DFT results

Crystal	Space group	Case	Functional	Remark	Result
(001) surface of SnF$_{4}$	-	ligand transfer F* + HCl → Cl* + HF, which hands Cl to a top Sn atom (originally bonded to 6 F), 1.65 nm² supercell	r2SCAN+rVV10	-	product-state length of the new Cl-Sn bond 2.27 angstrom
NbSi$_{2}$	P6$_{2}$22, No. 180	suspended (10$\bar{1}$1)-oriented film, 1.13 nm in thickness,, 29 atomic layers, symmetric Si termination, as-cut d$_{12}$ = 0.67 Å to the subsurface Si layer, T = 300 K, I ∥ [1$\bar{2}$10], atomic-sphere projection	r2SCAN	partly reconstructed from the ideal cut	ballistic conductance projected onto layer 7 from the top (Nb), normalised to the total 6.7 %; ballistic conductance projected onto layer 8 from the top (Si), normalised to the total 0.5 %; ballistic conductance projected onto layer 9 from the top (Si), normalised to the total 0.6 %; ballistic conductance projected onto layer 10 from the top (Si), normalised to the total 0.7 %; ballistic conductance projected onto layer 11 from the top (Si), normalised to the total 0.6 %; ballistic conductance projected onto layer 12 from the top (Si), normalised to the total 0.5 %
HfSi$_{2}$	Cmcm, No. 63	freestanding [001]-oriented nanowire, 0.41 nm in diameter,, 3 atoms/cell, cell formula HfSi$_{2}$	r2SCAN	this method missed its lab check on elements' work functions; magnetic here, unlike the bulk, perhaps spuriously	work function Φ 4.26 eV
cubic ZnS	-	$\mathrm{Cr_{i}}$ diffusion, path: the lowest for long-range travel, charge +1	r2SCAN	not checked against measurements	migration energy 0.54 eV; ΔV$_{m}$ (> 0 if the migration barrier rises under compression) 4.3 Å³; rate of change of the diffusion barrier with equibiaxial tensile strain in the (001) plane -17 meV/%; minimum strain derivative of the migration barrier over orientations, uniaxial stress along [110] (tensile strain positive) -21 meV/%; (∂E$_{m}$/∂ε)_max over orientations, uniaxial stress along [110], tension positive 3 meV/%
Ir(111)/Si-terminated 3C-SiC(111) coincidence interface containing Zn	-	A = 0.77 nm² per solute, coincidence lattice of 4:3 surface meshes, azimuthal rotation 30°, SiC strained by 1.9% and 1.9%	r2SCAN	not checked against measurements; an idealized interface, with no sites tried inside the SiC; the conductor would break within itself first	surface segregation energy E$_{seg}$^surf relative to substitution in bulk Ir, solute on the Ir fracture surface (negative if bound) -0.60 eV
adsorbate-free Ir (111) facet	-	Ti atom (bonded to 4 I, and to 4 Ir of the surface) of intact adsorbed TiI4, adsorbed at an areal density of 0.98/nm²	r2SCAN ΔSCF on r2SCAN+rVV10 geometries	its lab check passed, but had no case like this; partly dissociated, with a bond stretched by over 18%; its calibration, in a metal, may not carry over; at best metastable, as a reacted form is lower; less sure for a transition metal in a compound	E$_{B}$(Ti 2p3/2) (E$_{F}$ = 0, calibrated to one experimental line) 454.53 eV
low-density non-crystalline InGaZnO$_{4}$ (mass density 5.24 g/cm³)	-	In atom (with a share of the trapped electrons; neighbours O at 2.10, 2.19, 2.34 and 2.63 Å; nearest metal Zn at 2.86 Å; 2.0 Å from the defect) at an O vacancy with one H 3.1 Å away (charge -1; as H on metal; the missing O was bonded to 1 In, 2 Ga and 1 Zn; the metals nearest to the vacant site are Zn at 1.6 Å, In at 2.0 Å, Ga at 2.3 Å, In at 3.2 Å and Ga at 3.4 Å)	LAK on r2SCAN geometries	such values missed their lab check, which had only other elements; a learned potential made the glass; it may ionize in a larger cell; metals trap two of the electrons, and in HSE06 such forms are almost never as stable as charge +1; the sign means little, as η is near 1	¹¹⁵In nuclear quadrupole coupling constant (C_Q) -304 MHz; asymmetry parameter of the nuclear quadrupole interaction 0.92
wurtzite-type GaN with strontium substituted on 25% and silicon on 25% of the cation sites	-	stress-free, Ga$_{24}$Sr$_{12}$Si$_{12}$N$_{48}$ SQS supercell, one configuration, monodomain	HSE06	not checked against measurements	e31 piezoelectric coefficient -0.58 C/m²; e15 piezoelectric coefficient 0.00 C/m²; e$_{31}$,eff of a substrate-clamped thin film -0.56 C/m²
alpha-Al$_{2}$O$_{3}$	-	iridium interstitial, charge +2, spin 1/2, about Ci symmetry, nucleus: O with 4 Al at 1.85 to 1.99 Å, 4.68 Å from the atom with the most spin, mean of 2 alike	DD-PBE0 on HSE06 geometries	-	¹⁷O hyperfine coupling (A$_{xx}$ + A$_{yy}$ + A$_{zz}$)/3 -4.80 MHz; anisotropic part b of the ¹⁷O hyperfine interaction (A∥ = a$_{iso}$ + 2b) -0.86 MHz; oxygen-17 quadrupole coupling constant (QCC) 2.30 MHz; net spin within the atom's Voronoi cell 0.005 electrons
rutile SnO$_{2}$	P4$_{2}$/mnm, No. 136	aluminum–nitrogen complex ($\mathrm{Al_{Sn}}$–$\mathrm{N_{O}}$), charge +4, C1 symmetry, atom: the defect's Al, with 4 O as neighbours	r2SCAN	the defect has a further local mode, which wasn't calculated	single-atom spring constant k$_{max}$ along the stiffest direction with all other atoms clamped 35.8 eV/Å²; intermediate principal value of the onsite force-constant tensor Φ$_{ii}$ (all other atoms clamped) 28.7 eV/Å²; self-force constant along the softest principal axis with the rest of the lattice frozen 14.5 eV/Å²
bare (001) surface of monoclinic HfO$_{2}$	-	surface Hf atom (bonded to 6 O; 0.9 Å below the adsorbate-free surface's top heavy atom) beside reacted BF3 (split into BF2 (on Hf and O) and F (on Hf)), adsorbed at an areal density of 0.95/nm²	r2SCAN ΔSCF on r2SCAN+rVV10 geometries	its lab check passed, but had no case like this; the surface is metastable, as it has a lower form; other products may be lower; less sure for a transition metal in a compound	Hf 4f7/2 chemical shift referenced to the substrate's own Hf 4f7/2 line 0.15 eV; initial-state Hf 4f7/2 chemical shift referenced to the substrate signal -0.06 eV; final-state component of the Hf 4f7/2 CLS (referenced to the substrate line) 0.21 eV
Ru(10$\bar{1}$0) (clean surface)	-	ordered monolayer of the carboxylic acid C13H26O2 (R-COOH → RCOO* + ½ H2, R = dodecyl), coverage 3.49 molecules nm⁻², 2 per surface cell	BEEF-vdW on rev-vdW-DF2 geometries	not checked against measurements	SAM formation energy per molecule vs the unfunctionalized surface and gas-phase precursor (negative if exothermic) -2.30 eV; WF of the uncoated surface 4.95 eV
rutile TiO2	P42/mnm	Hf on Ti's site	DD-RSH-CAM	this charge state isn't settled	off-centre displacement of the Hf atom at charge +2 0.10 angstrom
HCHO/Mo(110) with 2.3 EtCp nm⁻² preadsorbed	-	supercell area of 1.75 nm²	rev-vdW-DF2	this method missed its lab check on clean surfaces	energy of adsorption (negative = exothermic) -2.35 eV
HfB$_{2}$	P6/mmm, No. 191	vacancy-mediated migration of tungsten, substitutional on the Hf site, paired with V_Hf	r2SCAN	-	Bader charge on W in the most stable configuration 0.99 e; W magnetic moment in the lowest-energy configuration 0 Bohr magnetons; relaxation volume in the lowest-energy state -8.1 Å³; shortest W-B distance in the lowest-energy state 2.48 angstrom; shortest W-Hf distance in the lowest-energy state 3.12 angstrom
N dangling bond (back-bonded to two Si atoms) with added H near the Si$_{3}$N$_{4}$/Si(001) interface	-	0.6 Å from interface 1 on the Si side	HISS	one site in one model; a lower structure may be missing; the same calculation in HSE06 missed its lab check	reaction energy ΔE for passivation with a reservoir of H$_{2}$ molecules (Fermi level in the middle of the silicon band gap, negative when exothermic) -1.72 eV